- aqueous-phase scission of the silicon–nitrogen bond in Si(CH3)(NH2)2-NHSiH3 (a molecular model for SiCN) by the H2PO4⁻ ion, 3 added explicit waters, c(etchant) = 1 mol/L, along the associative path: ωB97M-V/SMD//B3LYP-D4 (remark: this method missed its lab check) Gibbs energy of the product complex relative to the separated reactants (25 °C) -56.4 kJ/mol
- the aqueous cleavage of the Y-O bond of Y(OH)2(H2O)-OSi(OH)3 (a cluster model of a silicate of Y) by OH⁻, 3 further explicit waters, etchant at 1 mol/L, hydrolysis: PBE0-D3(BJ)/SMD//B3LYP-D4 (remark: this method missed its lab check; includes the metal's uptake of water; the metal may hold too few waters; forms with a further bridge, which can be much lower, were left out) Gibbs energy of the product complex relative to the separated reactants (25 °C) -42.7 kJ/mol
- aqueous Ge(OH)3-OSiH3 + HF reaction (Ge–O cleavage, SiGe oxide cluster model), 6 added explicit waters, c(etchant) = 1 mol/L, along the associative path: r2SCAN-D4/SMD//B3LYP-D4 (remark: this method missed its lab check) Gibbs energy of the product complex relative to the separated reactants (25 °C) 18.9 kJ/mol
- the aqueous cleavage of the Ge-O bond of GeH2(SiH3)-OH (a cluster model of SiGe) by HF, 3 further explicit waters, etchant at 1 mol/L, associative path: r2SCAN-D4/SMD//B3LYP-D4 (remark: this method missed its lab check) Gibbs energy of the product complex relative to the separated reactants (25 °C) 12.7 kJ/mol
- In–P bond cleavage in In(OH)2(H2O)-PH2 (a cluster model of InP) by HF in aqueous solution, 2 extra explicit H2O, [etchant] = 1 M, incoming ligand coordinates to the metal first: LC-ωPBE-D3(BJ)/SMD//B3LYP-D4 (remark: this method missed its lab check; includes the metal's uptake of water; the metal may hold too few waters) Gibbs energy of the product complex relative to the separated reactants (25 °C) 5.8 kJ/mol
- Hf–O bond cleavage in Hf(OH)3-OHf(OH)3 (a cluster model of HfO2) by HF in aqueous solution, 1 explicit waters added, 1 mol/L etchant, incoming group attaches to the metal first: r2SCAN-D4/SMD//B3LYP-D4 (remark: this method missed its lab check; includes the metal's uptake of water; the metal may hold too few waters; forms with a further bridge, which can be much lower, were left out) Gibbs energy of the product complex relative to the separated reactants (25 °C) -40.0 kJ/mol
- Si(NH2)2(OH)-NHSiH3 + HF reaction in water (Si–N bond breaking, silicon nitride cluster model), 1 explicit waters beyond the reactants, c(etchant) = 1 mol/L, associative: PBE0-D3(BJ)/SMD//B3LYP-D4 (remark: this method missed its lab check) Gibbs energy of the product complex relative to the separated reactants (25 °C) -72.1 kJ/mol
- the aqueous cleavage of the Ge-Ge bond of Ge(GeH3)(OH)2-GeH3 (a cluster model of germanium) by HF2⁻, 1 further explicit water, etchant at 1 mol/L, associative path: PBE0-D3(BJ)/SMD//B3LYP-D4 (remark: this method missed its lab check; with so few waters the separated reactants lie too high, so the etchant seems too reactive) Gibbs energy of the product complex relative to the separated reactants (25 °C) 9.6 kJ/mol
- Si–O bond cleavage in Si(OSiH3)3-OH (SiO2 cluster model) by HO2⁻ in aqueous solution with the anion's O–O bond left intact, 3 added explicit waters, c(etchant) = 1 mol/L, along the associative path: ωB97M-V/SMD//B3LYP-D4 (remark: this method missed its lab check) Gibbs energy of the product complex relative to the separated reactants (25 °C) 15.8 kJ/mol
- aqueous cleavage of the Si-Sb bond of Si(OH)3-SbH2 (a cluster model of antimony-doped silicon) by water, microsolvated by 3 additional waters, in pure water, associative channel: r2SCAN-D4/SMD//B3LYP-D4 (remark: this method missed its lab check) Gibbs energy of the product complex relative to the separated reactants (25 °C) -68.2 kJ/mol
- the aqueous cleavage of the Si-B bond of SiH2(OH)-BH3⁻ (a cluster model of boron-doped silicon) by F⁻ with NH4⁺, 3 further explicit waters, etchant at 1 mol/L, its parts already together, direct path with no adduct: LC-ωPBE-D3(BJ)/SMD//B3LYP-D4 (remark: this method missed its lab check) Gibbs energy of the product complex relative to the separated reactants (25 °C) -50.0 kJ/mol
- Ge–Ge bond scission in GeH2(OH)-GeH3 (Ge cluster model) by aqueous OH⁻ in the presence of N(CH3)4⁺, associative reaction path, 1 M etchant as a preformed complex, 3 added explicit waters: r2SCAN-D4/SMD//B3LYP-D4 (remark: this method missed its lab check) Gibbs energy of the product complex relative to the separated reactants (25 °C) 7.4 kJ/mol
- hydrolytic Si–O cleavage facilitated by aqueous H2PO4⁻ in a SiF3-OSiH3 cluster representing SiO2, 3 added explicit waters, c(etchant) = 1 mol/L, along the associative path: ωB97M-V/C-PCM//B3LYP-D4 (remark: this method missed its lab check) Gibbs energy of the product complex relative to the separated reactants (25 °C) -4.1 kJ/mol
- Si–O bond cleavage in Si(OSiH3)(OH)2-OSiH3 (a cluster model of SiO2) by H3PO4 in aqueous solution, 6 added explicit waters, c(etchant) = 1 mol/L, along the associative path: LC-ωPBE-D3(BJ)/SMD//B3LYP-D4 (remark: this method missed its lab check) Gibbs energy of the product complex relative to the separated reactants (25 °C) 30.4 kJ/mol
- the aqueous cleavage of the Si-O bond of Si(C2H5)(OH)2-OSiH3 (a cluster model of a low-k film or a silane's monolayer) by H3PO4, 3 further explicit waters, etchant at 1 mol/L, associative path: LC-ωPBE-D3(BJ)/SMD//B3LYP-D4 (remark: this method missed its lab check) Gibbs energy of the product complex relative to the separated reactants (25 °C) 24.0 kJ/mol
- aqueous-phase scission of the tungsten–oxygen bond in WO2(OH)-OWO2OH (a molecular model for WO3) by the HF2⁻ ion, 6 extra explicit H2O, [etchant] = 1 M, incoming ligand coordinates to the metal first: r2SCAN-D4/SMD//B3LYP-D4 (remark: this method missed its lab check; includes the metal's uptake of water; the metal may hold too few waters; forms with a further bridge, which can be much lower, were left out) Gibbs energy of the product complex relative to the separated reactants (25 °C) -82.2 kJ/mol